DFT results

compound, space group, system, theory, remark, hole mass (harmonic mean over directions) [m_e]
Y3GaO6, Cmc21, "+2.4% uniaxial strain along [100], other dimensions held", DFT (PBEsol), doubtful, 1.826
CsLuCdTe3 (cesium lutetium cadmium telluride), "Cmcm, No. 63", -, DFT (PBEsol), -, 0.313
C2CdN2Se2, "P21/c, No. 14", -, HSE06+D3(BJ), -, 1.172
KSb (potassium antimonide), "P21/c, No. 14", -, revTPSS, -, 1.505
AsTaO4, "P-4m2, No. 115", -, mBJ, doubtful, 1.422
Ca2SOCl2, "C2, No. 5", -, rev-vdW-DF2, doubtful, 1.674
C8H8OSe2, P-1, at 0.5 GPa, DFT-LDA, -, 2.201
Zr3PtS8 (zirconium platinum sulfide), "P-3m1, No. 164", -, r2SCAN+D3(BJ), -, 1.216